First-principles data

crystal & case & theory & remark & passivation reaction energy (negative if exothermic) exchanging atoms with N2 molecules and Si (Fermi level at mid-gap of Si0.75Ge0.25) [eV] \\
\hline
SiO$_{2}$/Si$_{0.75}$Ge$_{0.25}$(110) interface with the Si$_{0.75}$Ge$_{0.25}$ strained to Si & Si dangling bond (backed by three Si, a centre of the Pb family) with N in place of the Si near the interface, 1.0 angstroms inside the Si$_{0.75}$Ge$_{0.25}$ from interface 1 & r2SCAN & one site in one model; not checked against measurements & -1.32 \\